First-principles data

lone tungsten atom on a free-standing one-layer h-BN membrane with a 21.8° pentagon/heptagon tilt grain boundary of the B-B bonded type, where it lands from below by r2SCAN+rVV10 → electrons lost by W according to Bader charge analysis 0.26 e, Hirshfeld spin population of W, N↑ − N↓ 5.09 Bohr magnetons, N↑ − N↓ 6 Bohr magnetons, shortest W-B distance 2.50 Å
non-crystalline In2O3, O atom (neighbours In at 2.06 Å (which has 4 O), In at 2.21 Å (4 O), In at 2.24 Å (5 O); 2.84 Å from the defect) at an O vacancy (charge 0; the missing O was bonded to 3 In; nearest metals In at 1.7 Å, In at 2.0 Å, In at 2.6 Å, In at 3.8 Å and In at 3.8 Å) by r2SCAN with a full core hole (remark: such values missed their lab check; a learned potential made the glass; it may ionize in a larger cell) → O K-edge XAS onset shift vs. the same atom in the defect-free structure -0.80 eV, centre-of-gravity shift of the O K-edge absorption spectrum with respect to the same atom in the defect-free cell 0.07 eV
surface dissociation step SiFI2* + * → SiFI* + I* on Co/Si-terminated CoSi(100) by harmonic transition-state theory on r2SCAN+rVV10//rev-vdW-DF2 (remark: the same calculation in rev-vdW-DF2 missed its lab check on barriers; the slab's lower magnetic state isn't used) → lg(k_fwd/s⁻¹) at 200 °C 9.9, lg(k_fwd/s⁻¹) at 300 °C 10.4, lg(k_fwd/s⁻¹) at 400 °C 10.7, log10 k_b (s⁻¹ per site, unit coverages) at 300 °C 9.7
SiO2(101) (α-cristobalite, single SiOH: 4.9 nm⁻²), C atom (in a molecule with no bond to the surface; bonded to H, N and 2 C; one of 2 alike) of intact adsorbed SiH3(NiPr2), coverage 0.61 per nm² by r2SCAN+rVV10 → r(C-H) 1.10 Å, r(C-N) 1.49 Å, min. C-C bond distance 1.52 Å, maximum C–C bond length 1.53 Å, Δz above the uppermost heavy atom of the adsorbate-free surface 2.0 Å
gaseous RuOBr2, name: dibromooxoruthenium by ωB97M-V//ωB97X-D3(BJ) → Ru 4d weight in the excess-electron MO of the relaxed anion 65 %, O 2p weight in the excess-electron MO of the relaxed anion 26 %, Br 4p weight in the excess-electron MO of the relaxed anion 6 %, rms radius of the added electron's orbital at the anion equilibrium geometry 1.4 Å
a single Mo adatom on Mo(110), with half a layer of O in threefold hollows (2×1) by r2SCAN+rVV10 (remark: this method missed its lab check on metal adatoms; the adatom is metastable, as it's lower once it enters or rearranges the surface) → E_b of the adatom relative to the free atom (negative = bound) -3.625 eV
self-trapped holes (a peroxide at charge +2) in amorphous In-Ga-Zn oxide (In:Ga:Zn = 3:1:2), on atoms within a few Å of an O site at the top of the valence band, originally bonded to Ga at 1.86 Å, Zn at 1.98 Å, Zn at 2.16 Å, In at 2.21 Å by HISS (remark: a learned potential made the glass; not checked against measurements, and a related check on crystals missed; a single hole may be bound too weakly; one site in one model) → correlation energy U -0.38 eV
amorphous ternary oxide containing indium and zinc in a mole ratio of 5 to 1, O atom (bonded to 3 In and 1 Zn; to 2 In and 1 Zn without the defect; 3.71 Å from the defect) at an O vacancy (charge 0; the missing O was bonded to 4 In; nearest metals In at 2.1 Å, In at 2.2 Å, In at 2.6 Å, In at 2.7 Å and Zn at 3.3 Å) by LAK on r2SCAN geometries (remark: such values missed their lab check; a learned potential made the glass; the structure isn't a minimum in HSE06) → ¹⁷O quadrupole coupling C_Q (eQV_zz/h) 2.86 MHz
melt-quenched amorphous InGaZnO4 (quench rate 3 K/ps), O atom (neighbours Ga at 1.94 Å (which has 5 O), In at 2.08 Å (5 O), In at 2.20 Å (6 O), In at 2.24 Å (6 O)), defect-free, quenched sample 4 by HSE06 ΔSCF on r2SCAN geometries (remark: not checked against measurements; a learned potential made the glass) → core-electron binding energy shift ΔCEBE of O 1s from the O mean in the defect-free film 0.23 eV
CH2CH* → CH2* + CH* on Si-terminated tetragonal MoSi2(112) by RPBE//rev-vdW-DF2 (remark: the surface itself rearranges) → E_TS − E_IS, with the adsorbed reactant as initial state 0.99 eV
clean (0001) surface of ruthenium, reaction HfCp(NMe2)3 → Hf(C5H5)(NMe2)2* + NMe2* (HfCp(NMe2)3 = (cyclopentadienyl)tris(dimethylamido)hafnium) at a full inhibitor layer of acetic acid (bound by AcOH → C2H3O2* + ½ H2; 7.6 per nm²), 1.57 nm² cell, gas at 10 Pa by transition-state theory on optB88-vdW//r2SCAN+rVV10 (remark: not checked against measurements; a structure isn't fully relaxed; a surface atom is drawn up, over an unknown barrier; from a constrained structure, not a true saddle; the final products' energy is unknown; with estimated vibrations) → log10 of the net rate per site in s⁻¹ at 150 °C, for this reaction in the absence of competing ones -80.7, log10 of the net rate per site in s⁻¹ at 250 °C, for this reaction in the absence of competing ones -66.6, log10 of the net rate per site in s⁻¹ at 350 °C, for this reaction in the absence of competing ones -57.0
gas-phase dissociative ionization e⁻ + Rh(EtCp)(C2H4)2 → Rh(C2H4)2⁺ + EtCp + 2 e⁻ by ωB97M-V//ωB97X-D3(BJ) (remark: not checked against measurements; a ground state's spin is unsure) → thermochemical onset at 0 K 10.31 eV
Ir(cod) adsorbed on Ir(111), cod: 1,5-cyclooctadiene by rev-vdW-DF2 → shortest Ir_ads–Ir_surf distance 2.56 Å, longest iridium-carbon bond length in the adsorbate 2.20 Å, longest carbon-carbon bond length in the adsorbate 1.54 Å
the third transition state in the aqueous cleavage of the Si-H bond of SiHF2-H by HF2⁻, 3 further explicit waters, etchant at 1 mol/L, associative path; at this point: Si-H breaks and H transfer by ωB97M-V/SMD//B3LYP-D4 → Wiberg bond index (WBI) for the Si-H bond to the departing group 0.37, charge of the central Si in Knizia's intrinsic atomic orbital scheme 1.66 e, leaving-hydrogen IAO charge -0.25 e
Ca and Ti co-doped wurtzite Al0.67Sc0.33N (4.17% and 4.17% of cation sites, respectively), stress-free, one quasi-random Al28Sc16Ti2Ca2N48 cell by HSE06 (remark: the same calculation in r2SCAN+rVV10 missed its lab check) → kt² 22.4 %
an isolated pair of neutral Al and Tl atoms, lowest electronic state found, relative to the separate atoms by scalar-relativistic r2SCAN (remark: not checked against measurements) → interaction energy ΔE_int at 0.6 Å 870.0 eV, interaction energy ΔE_int at 0.7 Å 522.8 eV, interaction energy ΔE_int at 0.8 Å 329.5 eV, interaction energy ΔE_int at 0.9 Å 209.7 eV
amorphous indium gallium zinc oxide with an atomic ratio of In:Ga:Zn = 2:1:1, O atom (bonded to 2 In and 1 Ga; 2.46 Å from the defect) at interstitial H (charge -1; as a hydroxyl; nearest metals Zn at 2.4 Å, Zn at 2.5 Å, In at 2.6 Å, In at 2.8 Å and In at 3.0 Å) by LAK on r2SCAN geometries (remark: such values missed their lab check; a learned potential made the glass; metals trap two of the electrons, and in HSE06 such forms are almost never as stable as charge +1) → ¹⁷O quadrupole coupling C_Q (eQV_zz/h) 4.12 MHz
amorphous In-Ga-Zn oxide (In:Ga:Zn = 5:1:3), O atom (bonded to 2 In and 1 Ga; to 3 In and 1 Ga without the defect; 2.78 Å from the defect) at interstitial H (charge -1; as a hydroxyl; nearest metals Ga at 2.4 Å, In at 2.4 Å, In at 2.7 Å, Ga at 2.9 Å and In at 2.9 Å) by LAK on r2SCAN geometries (remark: such values missed their lab check; a learned potential made the glass; the structure isn't a minimum in HSE06; metals trap two of the electrons, and in HSE06 such forms are almost never as stable as charge +1; includes a lasting rearrangement of the glass) → ¹⁷O quadrupole coupling C_Q (eQV_zz/h) 4.85 MHz
anatase TiO2 [I41/amd], interstitial H, charge +1, Cs symmetry, local vibrational mode: the 2nd highest of 2, a bend or wag of H across its bond to O by RPBE at r2SCAN's lattice (remark: may lie within the host's longitudinal optical band) → harmonic wavenumber 910 1/cm
a parallel bilayer of WS2 in AbA BcB stacking, at -4% biaxial strain, sites lettered from the bottom, anions in capitals by HSE06 on r2SCAN+rVV10 geometries (remark: not checked against measurements) → valence band splitting at the K point (top two bands) 41 meV, difference in mean electrostatic potential at the atomic sites (upper layer minus lower) -34.9 mV
gas-phase dissociative ionization e⁻ + SnH2(py) → SnH(py)⁺ + H + 2 e⁻, py: pyridine by B2GP-PLYP-D3(BJ)//ωB97X-D3(BJ) (remark: not checked against measurements) → thermochemical onset at 0 K 8.22 eV
SiC [P63mc], Al on Si's site at the quadruple Shockley stacking fault (4,4) on (0001), 4H polytype, Zhdanov numbers counted towards the Si face, charge -1, relative to its hexagonal site in the bulk on the polar fault's lower-energy side by HSE06 on r2SCAN geometries (VASP) (remark: not checked against measurements; uncertain by about 0.01 eV from the potential step across the fault) → site energy E_site in hexagonal (ABA) stacking at a distance of 0.9 Å from the central plane of the fault in the anion-face direction 0.130 eV, E_seg (cubic stacking, 1.6 Å from the fault midplane toward the cation face) 0.147 eV
amorphous indium gallium zinc oxide with an atomic ratio of In:Ga:Zn = 4:2:3, O atom (bonded to 1 In, 2 Ga and 1 Zn at 1.88 to 2.18 Å), defect-free, quenched sample 3 by r2SCAN with semicore states (remark: such values missed their lab check; a learned potential made the glass) → ¹⁷O quadrupole coupling C_Q (eQV_zz/h) 2.93 MHz
decomposition of surface-bound RhO(CH2CHCH2) to surface-bound Rh(CH2CHCH2) and oxygen adatom on Rh(211) by rev-vdW-DF2 (remark: this method puts whole depositions too far uphill) → energy change of the surface reaction, each species adsorbed on its own -0.12 eV